DFT results

Within HSE06, manganese on the indium site (Mn_In) in wolframite-type InVO4 in P2/c (1 of 4 replaced) is found to have a lattice parameter along the a axis of 4.674 Å, a unit-cell edge length b of 5.646 Å, a c-axis length of 4.863 Å, a doped-site bond distance d_avg, averaged over the 6 nearest neighbours of 2.078 Å and a relative change in mean atomic volume of -1.996 %. Within r²SCAN, lanthanum on the calcium site (La_Ca) in hexagonal CaAu2Al intermetallic in P63/mmc (1 of 8 replaced) is found to have a substitution energy of -0.27 eV. An atomically thin sheet of monoclinic tin titanium niobium sulfide (SnTiNb2S8) in C2 (2-layer stack) was studied in LDA, where its electronic DOS in a window of about ±0.2 eV centered on the Fermi energy equals 0.415 states/eV per atom. orthorhombic ordered Sn0.25Si1.25Ge0.5C in Pmm2 was studied in SCAN+rVV10, where its electronic DOS in a window of about ±0.4 eV centered on the Fermi energy equals 0.108 states/eV per atom.